Calculated properties

* Si(110)/SiO2 interface, Si dangling bond (backed by three Si, a centre of the Pb family) with added F near the interface, 0.8 Å into the Si from interface 2: r2SCAN meta-GGA (remark: one site in one model; the site was built around H, so may be tight; a lower structure may be missing; not checked against measurements) E_bind (EF at Si VBM, relative to interstitial F at 7.8 Å depth in Si, positive = bound) 2.45 eV, energy released on capture of an interstitial F atom from 7.8 Å inside the Si with the Fermi level midway between the VBM and CBM of Si 2.83 eV, binding energy Eb vs. F_i located 7.8 Å into the Si (EF at the Si CBM, positive = bound) 2.82 eV